## W3GaC2 in P63/mmc
PET-OMAD-S (machine-learned potential) results
remark: without LO-TO splitting
highest phonon wavenumber at q = 0 (without LO–TO splitting): 754 1/cm

## Al$_{3}$NbO$_{7}$ (aluminum niobium oxide) in Pnma, No. 62
PBEsol results
remark: without LO-TO splitting
highest phonon wavenumber at q = 0 (without LO–TO splitting): 1024 1/cm

## Cd3Hg2ZnSe6 in P3m1
r2SCAN results
remark: without LO-TO splitting
highest phonon wavenumber at q = 0 (without LO–TO splitting): 220 1/cm

## La2Ru3CoIn4 in P-4m2
PET-OMat-S (machine-learned potential) results
remark: without LO-TO splitting
highest phonon wavenumber at q = 0 (without LO–TO splitting): 246 1/cm